A Mo atom (in C5MoO5; bonded to 5 C, and to O of the surface) of the adsorbed product of the step Mo(CO)6 → Mo(CO)5* + CO on α-cristobalite SiO2(101) surface with 4.9 single silanol groups per nm² (coverage 0.61 × 10¹⁴ cm⁻²) was studied in r2SCAN ΔSCF on r2SCAN+rVV10 geometries (remark: not checked against measurements; the product may have lower forms; less sure for a transition metal in a compound), where its core-level Mo 3d5/2 binding-energy shift (relative to Mo bonded to 6 C in gaseous hexacarbonylmolybdenum) equals -0.99 eV, its initial-state part of the Mo 3d5/2 shift (relative to Mo bonded to 6 C in gaseous hexacarbonylmolybdenum) equals -0.45 eV and its final-state (screening) part of the Mo 3d5/2 shift (relative to Mo bonded to 6 C in gaseous hexacarbonylmolybdenum) equals -0.54 eV.
A Mo atom (in Cl4Mo; bonded to 4 Cl, and to Ru of the surface) of the adsorbed product of the step MoCl5 → MoCl4* + Cl* on bare Ru(0001) (coverage 0.99 per nm²) was studied in r2SCAN ΔSCF on r2SCAN+rVV10 geometries (remark: not checked against measurements; the product may have lower forms; about the mean of a spin-split line; less sure for a transition metal in a compound), where its core-level Mo 3d5/2 binding-energy shift (relative to Mo bonded to 6 C in gaseous hexacarbonylmolybdenum, after adding the adsorbate-free surface's work function) equals -1.55 eV, its initial-state part of the Mo 3d5/2 shift (relative to Mo bonded to 6 C in gaseous hexacarbonylmolybdenum, after adding the adsorbate-free surface's work function) equals 1.50 eV and its final-state (screening) part of the Mo 3d5/2 shift (relative to Mo bonded to 6 C in gaseous hexacarbonylmolybdenum, after adding the adsorbate-free surface's work function) equals -3.05 eV.
Within r2SCAN ΔSCF on r2SCAN+rVV10 geometries, a Mo atom (in C8H22MoN4; bonded to H and 4 N, and to 2 W of the surface) of reacted Mo(NMe2)4 (split into C8H22MoN4 (on W) and 2 × H (on W)) on bare W(110) (coverage 0.88 per nm²) (remark: not checked against measurements; other products may be lower; less sure for a transition metal in a compound) is found to have a core-level Mo 3d5/2 binding-energy shift (relative to Mo bonded to 4 N in gaseous Mo(NMe2)4, after adding the adsorbate-free surface's work function) of -0.50 eV, an initial-state part of the Mo 3d5/2 shift (relative to Mo bonded to 4 N in gaseous Mo(NMe2)4, after adding the adsorbate-free surface's work function) of 2.69 eV and a final-state (screening) part of the Mo 3d5/2 shift (relative to Mo bonded to 4 N in gaseous Mo(NMe2)4, after adding the adsorbate-free surface's work function) of -3.19 eV.